1. SnInYBr6 (P312), neutral tin self-interstitial, 27-atom cell: OFR2 calculated widest gap near the Fermi level 1.521 eV, calculated gap between filled and empty levels 1.521 eV
2. Na2PdS2 (Cmc21), Cd substituting for Na (7-fold site), 1 in 12: HSE06 calculated widest gap near the Fermi level 1.764 eV, calculated gap between filled and empty levels 0.000 eV
3. ordered In0.75Al0.25As (Amm2), substitutional magnesium impurity at the indium site (site 1 of 2), 1 in 12: HSE06 calculated widest gap near the Fermi level 0.927 eV, calculated gap between filled and empty levels 0.000 eV
4. ordered Cd0.625Hg0.375S0.5Se0.5 (R3m), substitutional arsenic impurity at the selenium site (site 2 of 4), 1 in 12: HSE06 calculated widest gap near the Fermi level 0.328 eV, calculated gap between filled and empty levels 0.000 eV
5. Cu2CdGeTe4 (I-42m), Ti substituting for Cd, 1 in 5: r2SCAN50 (remark: doubtful: a hybrid seldom loses a moment, so this one has probably kept a false state from its start) calculated widest gap near the Fermi level 1.699 eV, calculated gap between filled and empty levels 1.699 eV, net spin moment of the cell 0.000 μB, largest spin moment on one atom 0.970 μB
6. double perovskite CaHe2ZrF6: PBEsol calculated widest gap near the Fermi level 6.997 eV, calculated gap between filled and empty levels 6.997 eV
7. Na4TiO4 (P-1), neutral O vacancy (site 4 of 4), 36-atom cell: HSE06 calculated widest gap near the Fermi level 2.928 eV, calculated gap between filled and empty levels 2.024 eV
8. Sn4ZrS2Se8 (P1), neutral selenium-site vacancy (site 5 of 8), 30-atom cell: rev-vdW-DF2 calculated widest gap near the Fermi level 0.266 eV, calculated gap between filled and empty levels 0.000 eV